First-principles data

Q: What does HSE06 on r²SCAN geometries give for a Zn atom (bonded to 4 O; 3.54 Å from the defect) at an O vacancy (charge +2; the missing O was bonded to 3 Ga; nearest metals Ga at 1.7 Å, Ga at 2.1 Å, Ga at 2.7 Å, Ga at 2.7 Å and In at 3.3 Å) in a-InGaZnO4 (cooling rate 3 K/ps) (remark: such values missed their lab check; a learned potential made the glass; includes a lasting rearrangement of the glass)?
A: The ⁶⁷Zn NMR quadrupolar coupling parameter C_Q is -13.8 MHz.